Calculated properties

[HSE06] diamond cubic silicon (Fd-3m, cubic), Ge-vacancy complex, charge +1, spin 1/2, about Cs symmetry, nucleus: Si with 4 Si at 2.36 Å, 5.92 Å from the atom with the most spin (remark: sensitive to the k-mesh): atomic spin population (Voronoi partitioning) = 0.016 electrons, atomic s spin population ρs (PAW sphere) = 0.001 electrons, p-projected spin magnetization within the atom's PAW sphere = 0.006 electrons
[r2SCAN on HSE06 geometries] β-silicon nitride, pair made of a P-on-Si substitution and a C-on-Si substitution, charge 0, spin 1/2, about C1 symmetry, nucleus: Si with 4 N at 1.72 to 1.74 Å, 2.52 Å from the atom with the most spin: atomic spin population (Voronoi partitioning) = 0.034 electrons
[HSE06] alpha-quartz silica, pair made of an O self-interstitial and a C-on-Si substitution, charge +1, spin 1/2, about C1 symmetry, nucleus: Si with 4 O at 1.61 to 1.62 Å, 3.75 Å from the atom with the most spin: atomic spin population (Voronoi partitioning) = 0.000 electrons
[r2SCAN on HSE06 geometries] 4H-silicon carbide, pair made of a F interstitial and a Si-site vacancy, 4H polytype, charge -2, spin 1/2, on the quasi-cubic site of Si, about Cs symmetry, nucleus: Si with 4 C at 1.86 to 1.89 Å, 4.55 Å from the atom with the most spin, mean of 2 alike: atomic spin population (Voronoi partitioning) = 0.007 electrons
[r2SCAN on HSE06 geometries] monoclinic HfO2 (P21/c), Nb on Hf's site, charge -1, spin 1, about C1 symmetry, nucleus: Hf with 7 O at 2.05 to 2.26 Å, 3.39 Å from the atom with the most spin: atomic spin population (Voronoi partitioning) = 0.013 electrons